| formula | system | theory | remark | result |
|---|---|---|---|---|
| hydrolytic cleavage of the Si–O bond in aqueous Si(OH)3-OH | no further explicit waters, etchant at 1 mol/L, associative path | DLPNO-CCSD(T)/CBS//B3LYP-D4 plus ωB97M-V/SMD solvation | this method missed its lab check; the change with temperature is unreliable | per-bond log10 TST rate (rate in s⁻¹) in water alone at T = 80 °C -10.0; per-bond log10 TST rate (rate in s⁻¹) in water alone at T = 160 °C -6.7 |
| Si(NHSiH3)F2-NHSiH3 + 2 HF reaction in water (Si–N cleavage, silicon nitride cluster model) | reactants plus 3 explicit H2O, preformed etchant complex conc. 1 M, associative mechanism | LC-ωPBE-D3(BJ)/SMD//B3LYP-D4 | this method missed its lab check; the change with temperature is unreliable; ωB97M-V's Si-N barriers are far below those from measured etch rates | log10 of the reaction rate per bond in 1/s from the Eyring equation at 80 °C with the preassociated etchant complex at 1 M 4.6 |
| cleavage of the Si(OH)2-Si backbond by NH2O⁻ in water on an edge of the H-capped Si10 cage model of Si(100) | 3 extra explicit H2O, [etchant] = 1 M, associative pathway | PBE0-D3(BJ)/SMD//B3LYP-D4 | this method missed its lab check; the change with temperature is unreliable | base-10 logarithm of the per-bond Eyring rate in s⁻¹ at 80 °C and an etchant concentration of 1 mol L⁻¹ 5.1 |
| the aqueous cleavage of the Si-C bond of SiF3-C≡CH (a cluster model of a low-k film, as made or after a plasma) by OH⁻ | 3 further explicit waters, etchant at 1 mol/L, associative path | r2SCAN-D4/SMD//B3LYP-D4 | this method missed its lab check; the change with temperature is unreliable | base-10 logarithm of the per-bond Eyring rate in s⁻¹ at 80 °C and an etchant concentration of 1 mol L⁻¹ 1.1 |
| aqueous cleavage of the Si-Si bond of SiF-Si at a corner of a ten-atom cage cut from silicon and capped with H, as on a (111) face (a cluster model of silicon) by acid hydrolysis with H3O⁺ | 3 extra explicit H2O, [etchant] = 1 M, associative pathway | r2SCAN-D4/SMD//B3LYP-D4 | this method missed its lab check; the change with temperature is unreliable; rough, as its top isn't a saddle; a lower path may exist; probably too high, as the hydronium must stay beside the bond | base-10 logarithm of the per-bond Eyring rate in s⁻¹ at 80 °C and an etchant concentration of 1 mol L⁻¹ -12.9; base-10 logarithm of the per-bond Eyring rate in s⁻¹ at 160 °C and an etchant concentration of 1 mol L⁻¹ -10.1 |
| aqueous cleavage of the Ti-N bond of Ti(OOH)(OH)2-NHTi(OH)3 (a cluster model of titanium nitride in peroxide) by HF2⁻ | pathway with the entering group first bound to the metal, at 1 M etchant with 3 more explicit waters | LC-ωPBE-D3(BJ)/SMD//B3LYP-D4 | this method missed its lab check; the change with temperature is unreliable; a structure keeps a stray imaginary mode; rough, as its top isn't a saddle; the metal has fewer neighbors than in many solids, so may react far more easily than its film; the metal may hold too few waters; ωB97M-V's barriers on metals are below measured ones; forms with a further bridge, which can be much lower, were left out | base-10 logarithm of the per-bond Eyring rate in s⁻¹ at 80 °C and an etchant concentration of 1 mol L⁻¹ 8.8 |
| the aqueous cleavage of the Si-O bond of Si(CH3)3-OH (a cluster model of a low-k organosilicate) by OH⁻ | 3 further explicit waters, etchant at 1 mol/L, associative path | DLPNO-CCSD(T)/CBS//B3LYP-D4 plus ωB97M-V/SMD solvation | this method missed its lab check; the change with temperature is unreliable | base-10 logarithm of the per-bond Eyring rate in s⁻¹ at 80 °C and an etchant concentration of 1 mol L⁻¹ -0.4 |
| the aqueous cleavage of the Nb-N bond of NbO(OH)2-NHNbO(OH)2 (a cluster model of the oxidised surface of a nitride of Nb) by HCl | 3 further explicit waters, etchant at 1 mol/L, its parts already together, a path on which the metal first binds the new group | PBE0-D3(BJ)/SMD//B3LYP-D4 | this method missed its lab check; the change with temperature is unreliable; the metal has fewer neighbors than in many solids, so may react far more easily than its film; the metal may hold too few waters; ωB97M-V's barriers on metals are below measured ones; forms with a further bridge, which can be much lower, were left out | log10 of the reaction rate per bond in 1/s from the Eyring equation at 80 °C with the preassociated etchant complex at 1 M 8.3 |
| aqueous cleavage of the Si-As bond of SiH2(OH)-AsH2 (a cluster model of arsenic-doped silicon) by F⁻ with NH4⁺ | reactants plus 3 explicit H2O, preformed etchant complex conc. 1 M, associative mechanism | PBE0-D3(BJ)/SMD//B3LYP-D4 | this method missed its lab check; the change with temperature is unreliable | log10 of the reaction rate per bond in 1/s from the Eyring equation at 80 °C with the preassociated etchant complex at 1 M 5.4 |
| the aqueous cleavage of the Si-C bond of Si(OH)3-CH3 (a cluster model of a low-k organosilicate) by acid hydrolysis with H3O⁺ | 1 further explicit water, etchant at 1 mol/L, dissociative path | ωB97M-V/C-PCM//B3LYP-D4 | this method missed its lab check; the change with temperature is unreliable; with so few waters the barrier may be far off | base-10 logarithm of the per-bond Eyring rate in s⁻¹ at 80 °C and an etchant concentration of 1 mol L⁻¹ -10.7; base-10 logarithm of the per-bond Eyring rate in s⁻¹ at 160 °C and an etchant concentration of 1 mol L⁻¹ -7.7 |
| aqueous-phase Si–H bond breaking induced by the HF2⁻ ion in the Si native-oxide model cluster Si(OSiH3)2(SiH3)–H | 3 extra explicit H2O, [etchant] = 1 M, associative pathway | LC-ωPBE-D3(BJ)/SMD//B3LYP-D4 | this method missed its lab check; the change with temperature is unreliable | base-10 logarithm of the per-bond Eyring rate in s⁻¹ at 80 °C and an etchant concentration of 1 mol L⁻¹ 1.7 |
| Hf–O rupture in Hf(OH)3–OY(OH)2(H2O) by H3O⁺-accompanied HF in aqueous medium (cluster model, doped or mixed HfO2) | 3 additional explicit water molecules, 1 M preassociated etchant, incoming ligand binds to the metal first | LC-ωPBE-D3(BJ)/SMD//B3LYP-D4 | this method missed its lab check; the change with temperature is unreliable; the metal has fewer neighbors than in many solids, so may react far more easily than its film; the metal may hold too few waters; ωB97M-V's barriers on metals are below measured ones; forms with a further bridge, which can be much lower, were left out | log10 of the reaction rate per bond in 1/s from the Eyring equation at 80 °C with the preassociated etchant complex at 1 M 5.7 |
| cleavage of the Si-N bond in Si(NHSiH3)2(NH2)-NH2 (Si3N4 cluster model) by aqueous HF in the presence of HCl | reactants plus 3 explicit H2O, preformed etchant complex conc. 1 M, associative mechanism | ωB97M-V/C-PCM//B3LYP-D4 | this method missed its lab check; the change with temperature is unreliable; ωB97M-V's Si-N barriers are far below those from measured etch rates | log10 of the reaction rate per bond in 1/s from the Eyring equation at 80 °C with the preassociated etchant complex at 1 M 4.7 |
| breaking of the Si-O bond of Si(OH)3-OGe(OH)3 by water with NH3 helping, in aqueous solution, a cluster model of SiGe's oxide | 3 extra explicit H2O, [etchant] = 1 M, associative pathway | LC-ωPBE-D3(BJ)/SMD//B3LYP-D4 | this method missed its lab check; the change with temperature is unreliable | base-10 logarithm of the per-bond Eyring rate in s⁻¹ at 80 °C and an etchant concentration of 1 mol L⁻¹ 2.7 |
| the aqueous cleavage of the Ge-Si bond of Ge(OH)F2-SiH3 (a cluster model of SiGe) by F⁻ | 3 further explicit waters, etchant at 1 mol/L, associative path | PBE0-D3(BJ)/SMD//B3LYP-D4 | this method missed its lab check; the change with temperature is unreliable; ωB97M-V's barriers for Ge and SiGe are far above those from measured etch rates | base-10 logarithm of the per-bond Eyring rate in s⁻¹ at 80 °C and an etchant concentration of 1 mol L⁻¹ -11.2 |
| aqueous-phase Ge–F scission of Ge(OH)3-F by HF | 3 extra explicit H2O, [etchant] = 1 M, associative pathway | LC-ωPBE-D3(BJ)/SMD//B3LYP-D4 | this method missed its lab check; the change with temperature is unreliable | base-10 logarithm of the per-bond Eyring rate in s⁻¹ at 80 °C and an etchant concentration of 1 mol L⁻¹ 6.9 |
| the aqueous oxidation of the Ge-Ge bond of Ge(GeH3)(SiH3)(OH)-GeH3 (a cluster model of SiGe) by peracetic acid | 3 further explicit waters, etchant at 1 mol/L, one-step oxidation | LC-ωPBE-D3(BJ)/SMD//B3LYP-D4 | this method missed its lab check; the change with temperature is unreliable; ωB97M-V's barriers for Ge and SiGe are far above those from measured etch rates | base-10 logarithm of the per-bond Eyring rate in s⁻¹ at 80 °C and an etchant concentration of 1 mol L⁻¹ -9.5 |
| the aqueous cleavage of the W-O bond of WO2(OH)-OWO2OH (a cluster model of WO3) by acid hydrolysis with H3O⁺ | 3 further explicit waters, etchant at 1 mol/L, hydrolysis | ωB97M-V/C-PCM//B3LYP-D4 | this method missed its lab check; the change with temperature is unreliable; the metal has fewer neighbors than in many solids, so may react far more easily than its film; the metal may hold too few waters; ωB97M-V's barriers on metals are below measured ones; forms with a further bridge, which can be much lower, were left out | base-10 logarithm of the per-bond Eyring rate in s⁻¹ at 80 °C and an etchant concentration of 1 mol L⁻¹ 3.9; base-10 logarithm of the per-bond Eyring rate in s⁻¹ at 160 °C and an etchant concentration of 1 mol L⁻¹ 5.5 |
| oxidation by aqueous HO2⁻ of the Ge–Ge bond in germanium modeled as a GeH2(GeH3)–GeH3 cluster | microsolvated by 6 additional waters, 1 mol/L etchant, concerted oxidation | r2SCAN-D4/SMD//B3LYP-D4 | this method missed its lab check; the change with temperature is unreliable; ωB97M-V's barriers for Ge and SiGe are far above those from measured etch rates | base-10 logarithm of the per-bond Eyring rate in s⁻¹ at 80 °C and an etchant concentration of 1 mol L⁻¹ -1.1 |
| Ga(OH)2(H2O)-OIn(OH)2(H2O) + H3PO4 reaction in water (Ga-O cleavage, cluster model of In, Ga, Zn or Sn oxide, e.g. IGZO, ITO) | pathway with the entering group first bound to the metal, at 1 M etchant with 3 more explicit waters | ωB97M-V/C-PCM//B3LYP-D4 | this method missed its lab check; the metal has fewer neighbors than in many solids, so may react far more easily than its film; the metal may hold too few waters; ωB97M-V's barriers on metals are below measured ones; forms with a further bridge, which can be much lower, were left out | base-10 logarithm of the per-bond Eyring rate in s⁻¹ at 25 °C and an etchant concentration of 1 mol L⁻¹ 6.0 |
| H3O⁺-assisted hydrolysis of SiF3–OSiH3 (a cluster mimicking SiO2) at the Si–O bond in water | 1 further explicit water, etchant at 1 mol/L, associative path | r2SCAN-D4/SMD//B3LYP-D4 | this method missed its lab check; the change with temperature is unreliable; with so few waters the barrier may be far off | base-10 logarithm of the per-bond Eyring rate in s⁻¹ at 80 °C and an etchant concentration of 1 mol L⁻¹ -4.6; base-10 logarithm of the per-bond Eyring rate in s⁻¹ at 160 °C and an etchant concentration of 1 mol L⁻¹ -3.0 |
| the aqueous cleavage of the Si-O bond of Si(OH)2F-OSiH3 (a cluster model of SiO2) by HF | 4 further explicit waters, etchant at 1 mol/L, associative path | ωB97M-V/C-PCM//B3LYP-D4 | this method missed its lab check; the change with temperature is unreliable | base-10 logarithm of the per-bond Eyring rate in s⁻¹ at 80 °C and an etchant concentration of 1 mol L⁻¹ 3.9 |
| solution-phase oxidation of the Ge-Ge linkage of Ge(SiH3)2(OH)-GeH3 (a molecular cluster representing SiGe) by CH3C(O)OOH in water | microsolvated by 3 additional waters, 1 mol/L etchant, concerted oxidation | ωB97M-V/C-PCM//B3LYP-D4 | this method missed its lab check; the change with temperature is unreliable; ωB97M-V's barriers for Ge and SiGe are far above those from measured etch rates | base-10 logarithm of the per-bond Eyring rate in s⁻¹ at 80 °C and an etchant concentration of 1 mol L⁻¹ -7.6 |
| hydrolytic cleavage of the Si-C linkage of Si(OH)3-C6H5 by H3O⁺(aq) (cluster model, low-k film as deposited or plasma-treated) | reactants plus 3 explicit H2O, etchant conc. 1 M, direct non-adduct route | LC-ωPBE-D3(BJ)/SMD//B3LYP-D4 | this method missed its lab check; the change with temperature is unreliable; probably too high, as the hydronium must stay beside the bond | base-10 logarithm of the per-bond Eyring rate in s⁻¹ at 80 °C and an etchant concentration of 1 mol L⁻¹ -8.7; base-10 logarithm of the per-bond Eyring rate in s⁻¹ at 160 °C and an etchant concentration of 1 mol L⁻¹ -6.6 |